Computed values

Q: What does LDA give for GeLi$_2$S$_4$Sr in I$\bar{4}$2m, no. 121 (+1.6% isotropic strain within the (001) plane)?
A: The ε(0) is 9.8.